Simulation summary

Calculations on RbCuHfSe3 (space group P21/m) with r2SCAN+rVV10 yield an electron density of states mass of 1.4 m_e, an effective density of conduction states at 300 K of 4.2e+19 per cm³, a distance to the next conduction band of 0.26 eV, a hole mass of 0.84 m_e, a hole density of states mass of 1.8 m_e and an effective density of valence states at 300 K of 6e+19 per cm³. Calculations on Bi2Te2S (space group P21/m, No. 11) with r2SCAN+rVV10 yield an electron density of states mass of 0.94 m_e, an effective density of conduction states at 300 K of 2.3e+19 per cm³, a distance to the next conduction band of 0.00 eV, a hole mass of 0.88 m_e, a hole density of states mass of 1.6 m_e and an effective density of valence states at 300 K of 5.3e+19 per cm³. With r2SCAN meta-GGA, we obtain for K4Sc3GaO8 (space group R-3m) an electron density of states mass of 0.54 m_e, an effective density of conduction states at 300 K of 9.9e+18 per cm³, a distance to the next conduction band of 0.43 eV, a hole mass of 2.0 m_e, a hole density of states mass of 4.2 m_e and an effective density of valence states at 300 K of 2.1e+20 per cm³. With r2SCAN+U, we obtain for MoCoSr2O6 (space group C2/m, No. 12) an electron density of states mass of 2.4 m_e, an effective density of conduction states at 300 K of 9.3e+19 per cm³, a distance to the next conduction band of its spin of 0.24 eV, a hole mass of 5.7 m_e, a hole density of states mass of 9.0 m_e and an effective density of valence states at 300 K of 6.8e+20 per cm³. Calculations on AlGaO3 (space group Pna21, No. 33) with r2SCAN meta-GGA yield an electron density of states mass of 0.35 m_e, an effective density of conduction states at 300 K of 5.2e+18 per cm³, a distance to the next conduction band of 1.72 eV, a hole mass of 9.1 m_e, a hole density of states mass of 18 m_e and an effective density of valence states at 300 K of 1.8e+21 per cm³. With r2SCAN+rVV10, we obtain for C4H14Br2N2 (space group P21/c, No. 14) an electron density of states mass of 1.0 m_e, an effective density of conduction states at 300 K of 2.6e+19 per cm³, a distance to the next conduction band of 0.47 eV, a hole mass of 2.3 m_e, a hole density of states mass of 2.6 m_e and an effective density of valence states at 300 K of 1.1e+20 per cm³. Calculations on BaP2 (space group C2/m, No. 12) with r2SCAN+rVV10 yield an electron density of states mass of 1.9 m_e, an effective density of conduction states at 300 K of 6.4e+19 per cm³, a distance to the next conduction band of 2.18 eV, a hole mass of 0.46 m_e, a hole density of states mass of 1.9 m_e and an effective density of valence states at 300 K of 6.3e+19 per cm³. Calculations on TiPN3 (space group Amm2, No. 38) with r2SCAN meta-GGA yield an electron density of states mass of 1.9 m_e, an effective density of conduction states at 300 K of 6.5e+19 per cm³, a distance to the next conduction band of 1.72 eV, a hole mass of 1.1 m_e, a hole density of states mass of 3.2 m_e and an effective density of valence states at 300 K of 1.4e+20 per cm³. With r2SCAN meta-GGA, we obtain for AgKRbF6 (space group Cm, No. 8) an electron density of states mass of 7.4 m_e, an effective density of conduction states at 300 K of 5.1e+20 per cm³, a distance to the next conduction band of its spin of 0.31 eV, a hole mass of 35 m_e, a hole density of states mass of 18 m_e and an effective density of valence states at 300 K of 2e+21 per cm³. Calculations on Ca5Sb3F (space group I4/mcm) with r2SCAN+rVV10 yield an electron density of states mass of 1.3 m_e, an effective density of conduction states at 300 K of 3.8e+19 per cm³, a distance to the next conduction band of 0.32 eV, a hole mass of 0.36 m_e, a hole density of states mass of 0.70 m_e and an effective density of valence states at 300 K of 1.5e+19 per cm³. With r2SCAN meta-GGA, we obtain for hexagonal Be3N2 an electron density of states mass of 0.76 m_e, an effective density of conduction states at 300 K of 1.7e+19 per cm³, a distance to the next conduction band of 1.72 eV, a hole mass of 1.2 m_e, a hole density of states mass of 2.0 m_e and an effective density of valence states at 300 K of 7.2e+19 per cm³. With r2SCAN meta-GGA, we obtain for TaNbO5 (space group P21/c) an electron density of states mass of 1.5 m_e, an effective density of conduction states at 300 K of 4.5e+19 per cm³, a distance to the next conduction band of 0.00 eV, a hole mass of 4.1 m_e, a hole density of states mass of 6.9 m_e and an effective density of valence states at 300 K of 4.5e+20 per cm³.